formula  space group  system  method  remark  result
wurtzite GaN  P63mc  As on N's site next to B on Ga's site, charge +1, spin 1/2, about Cs symmetry, nucleus: N with 4 Ga at 1.93 to 1.96 Å, 3.38 Å from the atom with the most spin, mean of 2 alike  r2SCAN on HSE06 geometries  in a test radical the isotropic part was over 25% off the all-electron value  isotropic hyperfine parameter A$_{iso}$ of ¹⁴N 4.94 MHz; dipolar hyperfine coupling T of ¹⁴N (A∥ = A$_{iso}$ + 2T) 2.12 MHz
w-aluminum nitride  -  Sr atom occupying an Al lattice site, charge +1, spin 1, about Cs symmetry, nucleus: N with 4 Al at 1.86 to 1.91 Å, 2.77 Å from the atom with the most spin, mean of 2 alike  hybrid DFT (HSE06)  -  isotropic hyperfine parameter A$_{iso}$ of ¹⁴N 2.19 MHz; dipolar hyperfine coupling T of ¹⁴N (A∥ = A$_{iso}$ + 2T) 1.66 MHz; ¹⁴N quadrupole coupling constant e²qQ/h -0.08 MHz; Voronoi spin population of the atom 0.057 electrons; local s-channel spin population (PAW-sphere projection) 0.003 electrons; l = 1 component of the spin population in the atom's PAW sphere 0.043 electrons
disilicon dinitride oxide (Si$_{2}$N$_{2}$O)  Cmc2$_{1}$, orthorhombic  Bi atom occupying a Si lattice site, charge 0, spin 1/2, about C1 symmetry, nucleus: N with 2 Si at 1.70 to 1.71 Å and 1 Bi at 2.10 Å, 3.35 Å from the atom with the most spin  r2SCAN on HSE06 geometries  in a test radical the isotropic part was over 25% off the all-electron value  isotropic hyperfine parameter A$_{iso}$ of ¹⁴N 20.6 MHz; dipolar hyperfine coupling T of ¹⁴N (A∥ = A$_{iso}$ + 2T) 4.86 MHz
h-boron nitride  P6$_{3}$/mmc, hexagonal  O atom occupying a N lattice site paired with an O atom occupying a N lattice site, at the measured lattice, charge +1, spin 1/2, about Cs symmetry, nucleus: N with 3 B at 1.43 to 1.48 Å, 2.9 Å from the atom with the most spin  hybrid DFT (HSE06)  -  isotropic hyperfine parameter A$_{iso}$ of ¹⁴N 1.23 MHz; dipolar hyperfine coupling T of ¹⁴N (A∥ = A$_{iso}$ + 2T) 0.23 MHz; ¹⁴N quadrupole coupling constant e²qQ/h -0.48 MHz; quadrupole asymmetry parameter 0.26; Voronoi spin population of the atom 0.003 electrons